compound	system	method	remark	energy of the unreacted molecule adjacent to the bond vs. the isolated molecule and guest-free glass [eV]
amorphous-phase CaMgSi2O6	reaction Mg-O + H2O → Mg-OH + H-O of one molecule with one Mg-O bond, at one 2.01 Å bond picked as typical, with the attacked Mg bonded to 6 O, and the leaving O to 1 Si, 2 Mg and 1 Ca at angles of 100°, 110° and 126° to the bond	r2SCAN on r2SCAN+rVV10 geometries	not checked against measurements; a learned potential made the glass; other bonds change too; the search is unsure in glasses with a metal	0.22
OH-containing amorphous SiO2 (OH/Si molar ratio 1/6, cell composition Si36O75H6)	reaction Si-OH + H2O → Si-OH + H2O of one molecule with one Si-OH bond, at one 1.62 Å bond selected for low product energy, attacked Si coordinated by 4 O, leaving O by 1 H and 1 Si, Si–O–H angle 116°	rev-vdW-DF2 on r2SCAN+rVV10 geometries	not checked against measurements; the glass is a bond-switching model	-0.03
amorphous SiO2 (densified)	reaction Si-O + H2O → Si-OH + H-O of one molecule with one Si-O bond, scission of a representative 1.62 Å bond, with 4 O around the attacked silicon and 2 Si subtending 137° at the leaving oxygen	r2SCAN+rVV10	not checked against measurements; the glass is a bond-switching model; other bonds change too	-0.46
amorphous-phase Al2O3	reaction Al-O + NH3 → Al-NH2 + H-O of one molecule with one Al-O bond, for cleavage of one 1.83 Å bond selected for a low transition-state energy, where the attacked Al has 5 O neighbors and the departing O has 3 Al neighbors, with angles of 118° and 148° to the bond at that O	r2SCAN+rVV10	not checked against measurements; a learned potential made the glass; other bonds change too; the search is unsure in glasses with a metal; includes a lasting rearrangement of the glass	-0.46
amorphous Si36N22C28H54 (SiCN:H, [H] = 39 at.%)	reaction Si-N + HCl → Si-Cl + H-N of one molecule with one Si-N bond, at one 1.77 Å bond picked for a low transition state, with the attacked Si bonded to 1 H, 1 N and 2 C, and the leaving N to 1 H and 2 Si at angles of 114° and 121° to the bond	r2SCAN on r2SCAN+rVV10 geometries	not checked against measurements; the glass is a bond-switching model	-0.18
amorphous Si2N2O	reaction Si-O + H2O → Si-OH + H-O of one molecule with one Si-O bond, at one 1.63 Å bond picked for a low transition state, with the attacked Si bonded to 3 O and 1 N, and the leaving O to 2 Si at an angle of 120° to the bond	PBE0-D3(BJ) on r2SCAN+rVV10 geometries	not checked against measurements; a learned potential made the glass	-0.58
amorphous SiBCN with 8% H (modelled as Si28B24N54C8H10)	reaction B-N + H2O → B-OH + H-N of one molecule with one B-N bond, at one 1.44 Å bond picked for a low product, with the attacked B bonded to 2 N and 1 C, and the leaving N to 1 H and 2 B at angles of 104° and 114° to the bond	r2SCAN on r2SCAN+rVV10 geometries	not checked against measurements; the glass is a bond-switching model; this glass's gap and easiest reactions may be those of defects	0.03
amorphous-phase TiO2	reaction Ti-O + NH3 → Ti-NH2 + H-O of one molecule with one Ti-O bond, for cleavage of one 1.92 Å bond selected for a low transition-state energy, where the attacked Ti has 5 O neighbors and the departing O has 3 Ti neighbors, with angles of 105° and 114° to the bond at that O	PBE0-D3(BJ) on r2SCAN+rVV10 geometries	not checked against measurements; a learned potential made the glass; other bonds change too; the search is unsure in glasses with a metal	-0.59
amorphous-phase Ta2O5	reaction Ta-O + HF → Ta-F + H-O of one molecule with one Ta-O bond, local geometry of one site selected for a low transition state: Ta–O 2.06 Å, Ta–O–Ta 139°, 5 O nearest neighbours at the attacked Ta, 2 Ta at the leaving O	r2SCAN+rVV10	not checked against measurements; a learned potential made the glass; other bonds change too; the search is unsure in glasses with a metal	-0.44
hydrogenated amorphous silicon nitride (SiN:H) with 20% H (modelled as Si44N62H26)	reaction Si-N + H2 → Si-H + H-N of one molecule with one Si-N bond, at one 1.71 Å bond picked as typical, with the attacked Si bonded to 4 N, and the leaving N to 3 Si at angles of 111° and 131° to the bond	r2SCAN on r2SCAN+rVV10 geometries	not checked against measurements; the glass is a bond-switching model	0.51
B- and P-doped silica glass with B:P:Si = 3:2:14 (simulated as Si28B6P4O75)	reaction B-O + H2O → B-OH + H-O of one molecule with one B-O bond, for cleavage of one typical 1.37 Å bond between the B under attack (bound to 3 O) and the departing O (bound to 1 B and 1 Si, bond angle 138°)	r2SCAN on r2SCAN+rVV10 geometries	not checked against measurements; the glass is a bond-switching model	-0.37
amorphous-phase La2Si2O7	reaction La-O + H2O → La-OH + H-O of one molecule with one La-O bond, single typical site, bond length 2.64 Å, first shell of target La: 8 O, of leaving O: 1 Si and 3 La, angles to the bond at O: 94°, 98°, 113°	r2SCAN+rVV10	not checked against measurements; a learned potential made the glass; other bonds change too; the search is unsure in glasses with a metal	-0.96